DFT results

Ge vacancy near the Al2O3/Ge(001) interface, 3.3 Å into the germanium beneath its Al2O3-covered top (001) surface (interface 1), position bonded to 4 Ge by DFT-HSE06 (remark: one site in one model; shallow levels aren't counted; includes a wider rearrangement of the stack; the defect moves or rebonds away from this site; its rebonding leaves an atom further out short of a bond; a charge may be bound only by the small cell) -> stable charge with the Fermi level at the VBM of Ge 0.00 e, stable charge with the Fermi level at the CBM of Ge -2 e
interstitial H near the GeO2/Ge(111) interface, 2.9 Å on the Ge side of interface 1, coordinated by 1 Ge at charge +1 and by 1 Ge at charge -1 by HISS (remark: one site in one model; shallow levels aren't counted; its depth differs with its charge) -> stable charge with the Fermi level at the VBM of Ge 1 e, stable charge with the Fermi level at the CBM of Ge -1 e